Simulation summary

| Crystal | Space group | Case | Functional | Remark | Result |
|---|---|---|---|---|---|
| TiNb2TaC4 | P2/m | uniaxially strained by +3% along [100] | r2SCAN meta-GGA | - | cell length a 5.603 Å; b-axis lattice constant 3.125 Å; lattice parameter c 5.425 Å; density 8.609 g/cm3; mean NN distance 2.217 Å; minimum distance from Nb to its nearest neighbors 2.231 Å |
| KNiInF6 | Imma | - | r2SCAN meta-GGA | - | net spin moment 0.00 Bohr magnetons per atom |
| CdPbSSe | R3m | +1.5% biaxial strain in the (11-20) plane | DFT (PBEsol) | - | perpendicular strain ε⊥ along the (11-20) normal -1.464 % |
| ordered In0.25Ga0.75S | P3m1 | - | PET-MAD-S 1.6+D3(BJ) (machine-learned potential) | - | volume per atom 22.5 Å³/atom |
| Li2GeWO6 | P4/m | - | PBE+U | doubtful | directional harmonic mean hole mass ⟨1/mh*⟩⁻¹ 1.961 mₑ |
| GaAlNAs | P3m1 | - | PET-OMAD-S (machine-learned potential) | - | formation energy -0.34 eV per atom |
| Sn2Ge3Pb3 | Pm | - | DFT (PBE) | - | ⟨d⟩ from the Pb site to its 4 NNs 2.831 Å |
| LaYO3 (lanthanum yttrium oxide) | P3m1 | - | PET-MAD-S 1.6 (machine-learned potential) | - | volume per atom 15.0 Å³/atom |
| TiSnO4 | Pnc2 | - | GW (G0W0 from PBEsol) | - | theoretical min. direct gap 4.243 eV |
| KEuPd5Cu5 | Cmm2 | (001) biaxial strain, ε = +0.75% | DFT (PBEsol) | - | max. atomic spin moment ms 6.612 μ_B; elastic strain energy 1.089 meV/atom; half-trace of the in-plane stress tensor (compression negative) 1.268 GPa |
| GaAlNP | Cm | (010) biaxial strain, ε = -2% | DFT (PBEsol) | - | maximum distance from Ga to its first-shell neighbors 2.247 Å; perpendicular strain ε⊥ along the (010) normal 1.383 % |
| NaAsF6 (sodium hexafluoroarsenate) | Fm-3m | - | HSE06 hybrid DFT | - | theoretical min. direct gap 7.847 eV |